| Formula | Space group | Case | Functional | Remark | Substitution energy [eV] |
|---|---|---|---|---|---|
| hexagonal TaMnGe | P-62m | point defect W_Ta, 1 in 9 | HSE | doubtful: it includes the strain energy of another functional's geometry | 1.00 |
| SnS2 | I-42d | Sb substituting for Sn, 1 in 10 | r²SCAN | - | 1.66 |
| triclinic Ga8Se3S5 | P1 | point defect As_Se (site 1 of 3), 1 in 6 | r2SCAN+D3(BJ) | doubtful | 1.92 |
| Ga3AlP4 | C2221 | Zn substituting for Ga (site 1 of 2), 1 in 12 | HSE | doubtful: it includes the strain energy of another functional's geometry | 1.48 |